First-principles data

compound  functional  remark  shortest distance to an H atom at the most stable adsorption site [Å]  h_ad at the global-minimum site (zero at the clean surface's outermost atom) [Å]  net atomic charge from Bader analysis at the most stable site [e]  abs(m_s) of the adatom from Hirshfeld partitioning, lowest-energy adsorption site [μ_B]
a single Zr adatom on TiN(111), with a full layer of NH in the places of the next N  r2SCAN+rVV10  the adatom is metastable, as it's lower once it enters or rearranges the surface; it has partly or wholly broken a bond of the surface; an idealized termination  1.95  0.27  2.17  0.00